Simulation summary

Crystal	System	Functional	Remark	Result
methylated a-SiO2 (SiOCH model) with 2.8 Si-CH3 and 1.4 OH per nm²	methoxytrimethylsilane adsorbed, 1.45 nm² cell, gas at 10 Pa	transition-state theory on optB88-vdW//r2SCAN+rVV10	not checked against measurements; one patch of a glass that a learned potential made; the slab may have a lower form	log10 of the equilibrium fractional coverage by the intact molecule, ignoring reactions (250 °C) -4.4
clean (100) surface of TiN	tricarbonyl(trimethylenemethane)ruthenium adsorbed on a full inhibitor layer of ethanol (bound by EtOH → C2H5O* + ½ H2; 6.7 per nm²), less one molecule per cell,, 1.78 nm² cell, gas at 10 Pa	transition-state theory on optB88-vdW//r2SCAN+rVV10	not checked against measurements; with estimated vibrations	log10 of the equilibrium fractional coverage by the intact molecule, ignoring reactions (250 °C) -7.2
clean Ru(0001)	H2 adsorbed on a full inhibitor layer of methanesulfonic acid (bound by MeSO3H → CH3SO3* + ½ H2; 5.7 per nm²), 1.57 nm² cell, gas at 10 Pa	transition-state theory on optB88-vdW//r2SCAN+rVV10	r2SCAN+rVV10 missed its lab check on layers' densities and losses; the reference surface relaxed to a lower form	log10 of the equilibrium fractional coverage by the intact molecule, ignoring reactions (250 °C) -5.2
amorphous Si3N4, surface groups: 4.3 NH2/nm² + 4.3 NH/nm²	HfCl4 adsorbed on a full inhibitor layer of HCOOH (bound by HCOOH + NH2* → CHO2* + NH3; 4.3 per nm²), less one molecule per cell,, 1.16 nm² cell, gas at 10 Pa	transition-state theory on ωB97M-V//r2SCAN+rVV10	not checked against measurements; one patch of a glass that a learned potential made; the slab has a lower form; with estimated vibrations	log10 of the equilibrium fractional coverage by the intact molecule, ignoring reactions (250 °C) 0.0
a-Al2O3 (7.2 OH/nm²)	WF6 adsorbed on a full inhibitor layer of aniline (bound by aniline + OH* → C6H6N* + H2O; 4.5 per nm²), 1.11 nm² cell, gas at 10 Pa	transition-state theory on optB88-vdW//r2SCAN+rVV10	not checked against measurements; one patch of a glass that a learned potential made; the slab has a lower form; with estimated vibrations	log10 of the equilibrium fractional coverage by the intact molecule, ignoring reactions (400 °C) -9.4
bare W(110)	HfI4 adsorbed on a full inhibitor layer of pyridine (bound by pyridine → C5H4N* + ½ H2; 4.7 per nm²), less one molecule per cell,, 1.48 nm² cell, gas at 10 Pa	transition-state theory on r2SCAN+rVV10	not checked against measurements; it binds more strongly between the inhibitors; with estimated vibrations	log10 of the equilibrium fractional coverage by the intact molecule, ignoring reactions (250 °C) -3.3
a-HfO2 (6.7 OH/nm²)	trimethylindium adsorbed, 1.19 nm² cell, gas at 10 Pa	transition-state theory on optB88-vdW//r2SCAN+rVV10	not checked against measurements; one patch of a glass that a learned potential made	log10 of the equilibrium fractional coverage by the intact molecule, ignoring reactions (250 °C) -3.8